Computed values

We ran HSE06 hybrid DFT on a neutral missing Ni atom (v_{Ni}) (site 1 of 5) in Ni₇Sn₈ (P2/m) (30-atom host supercell) and found that its DOS within ~0.4 eV of EF is 0.302 states/eV per atom.
When the (0001) surface of NiSnSb (R-3m) (21.1 Å film) is calculated with HSE06 hybrid DFT, the calculated Eg is 0.00 eV.
When a F-on-O substitution (F_{O}) (14-fold site) in Ba₃GaO₅ (I4/mcm) (1-in-20 replacement) is calculated with HSE06 hybrid DFT, the DOS within ~0.4 eV of EF is 0.734 states/eV per atom.
We ran MACE-MPA-0 (machine-learned potential) on the CuFePd₃(001) surface (Cmcm) (slab thickness = 3.9 Å) and found that its surface formation energy is 1.52 J m⁻².